Calculated properties

With GAM, we obtain for neutral Rb_i in hexagonal rubidium hexafluorogermanate (P63mc, #186) (36-atom supercell) (remark: doubtful) a M_tot per cell of 0.440 μ_B and a maximum local spin moment of 0.205 μ_B.
Calculations on a neutral S-on-Ag antisite in BaLaAgS3 (P21/m) (24-atom cell) with DFT-PBEsol (remark: doubtful: the moment doesn't fit the electron count, so bands are partly filled on this k-mesh) yield a M_tot per cell of 0.768 μ_B and a maximum local spin moment of 0.162 μ_B.